First-principles data

According to r2SCAN, monoclinic Al3GaAg4 (#12) has an energy of formation of 0.0 eV per atom.

According to r2SCAN, monoclinic SnBiF5 (#8) has an energy of formation of -2.5 eV per atom.

According to r2SCAN+U, rhombohedral Cu2Ti3SbP6O24 (#146) has an energy of formation of -2.4 eV per atom.

At the r2SCAN level, Rh3PdSi2 (Pmc21) shows an energy of formation of -0.7 eV per atom.

At the r2SCAN level, hexagonal Ga2FeNb6 (#189) shows an energy of formation of -0.2 eV per atom.

At the r2SCAN level, tetragonal InAg2Y3 (#123) shows an energy of formation of -0.4 eV per atom.

At the r2SCAN+rVV10 level, triclinic C6H8N2O2 (#2) shows an energy of formation of -0.4 eV per atom.

According to r2SCAN, tetragonal In2NbTi5 (#139) has an energy of formation of -0.2 eV per atom.

At the r2SCAN+rVV10 level, monoclinic UCsTe2F (#11) shows an energy of formation of -1.9 eV per atom.

At the r2SCAN level, tetragonal AlRu5Ta4 (#123) shows an energy of formation of -0.5 eV per atom.

At the r2SCAN level, tetragonal InZn2Pt4Hf (#123) shows an energy of formation of -0.7 eV per atom.

According to r2SCAN, orthorhombic Pd4Sc3Si4 (#71) has an energy of formation of -1.0 eV per atom.